DFT results

[r2SCAN+rVV10] BiIn2S2Sb in Cm: mixing enthalpy with respect to C2/m InSbS and C2/m InBiS = -0.190 meV/atom